Computed values

[HSE06] Ca2Sb3AsP2 (space group P1): E_f = -0.5 eV atom⁻¹
[r2SCAN+rVV10] RbNaTa2O6 (space group Amm2): mean atomic volume = 13 Å³ per atom